Computed values

An O atom (bonded to 2 Si at 1.60 Å with an angle of 152°; 3.9 Å from the defect's centre; 2.6 Å into the amorphous SiO2 from the interface) at an O vacancy (charge 0; 3.9 Å into the amorphous SiO2 from the interface) in a stack of SiO₂ layer on the (001) surface of silicon was studied in HSE06 ΔSCF (remark: atoms' shifts narrowly missed their lab check; one small model of the interface), where its oxygen 1s binding energy minus its average over the interior of the amorphous SiO₂ lacking the defect equals -0.35 eV.
Within HSE06 ΔSCF on r²SCAN+rVV10 geometries, an N atom (bonded to 2 C and Si; accepting an H bond from O) of intact adsorbed SiH3(NiPr2) on OH-terminated m-HfO₂(1̄11) (terminal OH: 2.3 nm⁻², bridging OH: 2.3 nm⁻²) (coverage 0.76 × 10¹⁴ cm⁻²) (remark: not checked against measurements) is found to have a N 1s core-electron binding energy shift (ΔCEBE) relative to N attached to 2 C and Si in an isolated SiH₃(NiPr₂) molecule of -0.62 eV.
Within HSE06 on r²SCAN geometries, an O vacancy (charge +1; the missing O was bonded to 1 In and 2 Ga; nearest metals In at 1.4 Å, Ga at 1.8 Å, Ga at 3.2 Å, Ga at 3.3 Å and Ga at 3.4 Å) in amorphous 1:4:1 indium-gallium-zinc oxide (remark: not checked against measurements; a learned potential made the glass; this form is never the stable one in HSE06) is found to have an rms EPR linewidth ΔB_rms (whole pattern, In, Ga and H hyperfine structure) of 212.8 mT, a standard deviation of the full EPR spectrum due to In, Ga and H hyperfine splittings excluding the largest-contributing nucleus of 43.4 mT and a spin delocalization (participation ratio, fraction of the ~170-atom cell) of 0.043.
An O atom (bonded to 4 In; 2.55 Å from the defect) at an O vacancy holding one H (charge +1; as H on metal; the missing O was bonded to 1 In and 2 Zn; nearest metals Zn at 1.9 Å, In at 2.0 Å, Zn at 2.0 Å, In at 3.2 Å and Zn at 3.3 Å) in amorphous In-Zn oxide (In:Zn = 1:2) was studied in LAK on r²SCAN geometries (remark: such values missed their lab check; a learned potential made the glass), where its oxygen-17 quadrupolar coupling C_Q equals 3.44 MHz.
the gas-phase dissociative electron attachment e⁻ + MoCpCl(CO)2 → MoCpCl(CO)⁻ + CO was studied in ωB97M-V//ωB97X-D3(BJ) (remark: not checked against measurements; a ground state's spin is unsure), where its Eth (thermochemical, 0 K) equals -0.10 eV.
Within PBE0-D3(BJ)//ωB97X-D3(BJ), the gas-phase dissociative ionization e⁻ + 1,4-C6H4(NH2)2 → C6H7N2⁺ (SMILES [NH]c1ccc(N)cc1) + H + 2 e⁻ (parent molecule: 1,4-diaminobenzene) is found to have an Eth (thermochemical, 0 K) of 10.27 eV.
H₂ on Al/Ni-terminated NiAl(110) with 8.5 preadsorbed Cl atoms/nm² (surface cell area 0.94 nm²) was studied in optB88-vdW//rev-vdW-DF2 (remark: a rough estimate, and no saddle), where its energy barrier for the molecule to penetrate the adlayer, relative to the gas phase equals 0.79 eV.
a bilayer of WSSe (Se-W-S from the bottom) on WSSe (S-W-Se from the bottom) in AbA BcB stacking (sites lettered from the bottom, anions in capitals, doped by two symmetric gates, carriers at 300 K, atoms held fixed) was studied in r²SCAN+rVV10 (remark: not checked against measurements; rough if the carriers fill a light pocket), where its electron chemical potential referenced to the valence band maximum (VBM) at a hole density p2D = 3×10¹³ cm⁻² equals -53 meV, its electron chemical potential referenced to the valence band maximum (VBM) at a hole density p2D = 1×10¹³ cm⁻² equals -1 meV, its electron chemical potential referenced to the valence band maximum (VBM) at a hole density p2D = 0.3×10¹³ cm⁻² equals 37 meV, its electron chemical potential referenced to the conduction band minimum (CBM) at n2D = 0.3×10¹³ cm⁻² equals -74 meV, its electron chemical potential referenced to the conduction band minimum (CBM) at n2D = 1×10¹³ cm⁻² equals -41 meV and its electron chemical potential referenced to the conduction band minimum (CBM) at n2D = 3×10¹³ cm⁻² equals -7 meV.
Within ωB97M-V//ωB97X-D3(BJ), the gas-phase dissociation RuH(CO)2⁺ → RuH(CO)⁺ + CO (remark: not checked against measurements) is found to have a reaction energy for dissociation at 0 K of 2.08 eV.
Within RPBE on r²SCAN geometries, V on Mo's site at the top of the slip by 1/2[11-1] on (112) in cubic molybdenum (Mo) [Im3̄m, #229] (remark: not checked against measurements) is found to have a segregation energy at the site closest to the fault plane (negative = bound) of 0.119 eV and a segregation energy at the lowest-energy site near the fault (negative = bound) of 0.067 eV.
Within PBEsol ΔSCF on r²SCAN geometries, a Ta atom (bonded to 1 O at 2.04 Å and 5 N at 2.22 to 2.28 Å; in the electrode's outer plane) in a stack of TaN(001)/a-Al₂O₃/TaN(001) MIM structure with 4.8 added oxygen atoms per nm² (remark: atoms' shifts narrowly missed their lab check; one small model of the interface; the stack has a lower, rebuilt form) is found to have a Ta 4f BE shift vs. TaF₅(g) (solid from EF, gas from E_vac) of -11.37 eV, a Ta 4f BE shift vs. the electrode-interior average of -0.08 eV, an initial-state Ta 4f CLS (vs. electrode interior average) of 0.02 eV and a Ta 4f final-state shift (screening part only) relative to the electrode-interior mean of -0.10 eV.
A Cl atom (bonded to W) of intact adsorbed WCl5 on bare RuAl(110) (coverage 1.00 per nm²) was studied in RPBE ΔSCF on r²SCAN+rVV10 geometries (remark: not checked against measurements; at best metastable, as a reacted form is lower; a charge-transfer final state, so the main line may lie higher), where its Cl 2p3/2 core-electron binding energy shift (ΔCEBE) relative to Cl bound to H in an isolated HCl molecule once the adsorbate-free substrate's work function is added equals -5.40 eV.
Within r²SCAN+rVV10//rev-vdW-DF2, SiF₂I(ads) on the mixed Ni–Si termination of NiSi(010) (unit cell edges b < a < c) (remark: the same calculation in rev-vdW-DF2 missed its lab check) is found to have an E_form using HF, SiH₄, HI and H₂ gases as references of -4.61 eV.
La-doped wurtzite Ga₀.₇₅Sc₀.₂₅N with La on 2.08% of cation sites (unstressed, disorder represented by a single Ga₃₅Sc₁₂LaN₄₈ quasirandom cell) was studied in DFT-PBEsol (remark: the same calculation in r2SCAN+rVV10 missed its lab check), where its optical dielectric constant normal to the c-axis equals 6.28 and its ε∞ parallel to c equals 6.45.
Within CCSD(T)//ωB97X-D3(BJ), the gas-phase dissociation SnHEt → SnH + C2H5 (remark: not checked against measurements) is found to have an energy required to break the bond at T = 0 K of 2.14 eV.
Within DFT-r2SCAN, an In atom (neighbours O at 2.05, 2.08, 2.11, 2.17 and 2.26 Å; nearest metal Zn at 3.23 Å; 4.68 Å from the defect) at an O vacancy (charge +1; the missing O was bonded to 1 In, 1 Ga and 1 Zn; nearest metals Ga at 1.6 Å, Zn at 1.7 Å, In at 2.3 Å, Zn at 3.4 Å and In at 3.5 Å) in amorphous 5:1:3 indium-gallium-zinc oxide (remark: a learned potential made the glass; it may ionize in a larger cell; this form is never the stable one in HSE06) is found to have a local s spin magnetization inside the PAW sphere of 0.004 electrons, an on-site p spin magnetisation within the PAW radius of 0.004 electrons and a d spin density integrated over the atom's PAW sphere of 0.001 electrons.